Simulation summary

At the HSE06 ΔSCF on r²SCAN+rVV10 geometries level, a surface Al atom (bonded to 5 O; 1.1 Å below the adsorbate-free surface's top heavy atom; one of 2 alike) beside reacted NF3 (split into NO (with O from the slab, with no bond to the surface) and 3 × F (on Al)) on clean α-Al2O3(0001) (surface concentration Γ = 0.73 nm⁻²) (remark: its lab check passed, but had no case like this; its calibration, in a metal, may not carry over; other products may be lower) shows an Al 2p3/2 core ionization energy (relative to the vacuum level of the surface with no adsorbate, calibrated using one experimental peak) of 78.70 eV.